RPBE on r²SCAN geometries predicts that the Ni(Al) defect in PtAl2 intermetallic [Fm-3m] (remark: not checked against measurements) has a solution energy (against bulk Ni and bulk Al) of 1.28 eV.
harmonic transition-state theory on RPBE//rev-vdW-DF2 predicts that adsorbed ZrBr4 reacting with adsorbed H to give adsorbed ZrBr3 plus adsorbed HBr on the ZrSi2(021) surface (axes c < a < b) terminated by Si (remark: the path's real top is probably higher; only an estimate, as no saddle converged) has a log10 of the forward rate constant in s⁻¹ (200 °C, per site at unit coverages) of -4.8, a log10 of the forward rate constant in s⁻¹ (300 °C, per site at unit coverages) of -1.6, a log10 of the forward rate constant in s⁻¹ (400 °C, per site at unit coverages) of 0.7 and a log10 of the backward rate constant in s⁻¹ (300 °C, per site at unit coverages) of 7.6.
r²SCAN on HSE06 geometries predicts that a complex of antisite silicon on the carbon sublattice and substitutional vanadium on the silicon site in 4H-SiC (4H polytype, charge +2, spin 1/2, on the hexagonal site of C and the hexagonal site of Si, about Cs symmetry, nucleus: Si with 4 C at 1.88 to 1.90 Å, 3.59 Å from the atom with the most spin, mean of 2 alike) has a net spin on the atom (in its Voronoi cell) of 0.006 electrons.
ωB97X-D3(BJ) gives the homogeneous gas-phase protolytic reaction between W(CH3)5(OH) and H2O producing W(CH3)4(OH)2 and CH4 a reaction entropy at 298 K and 1 bar of -15.1 J/(mol K) and a zero-point contribution to the reaction enthalpy of 4.7 kJ/mol.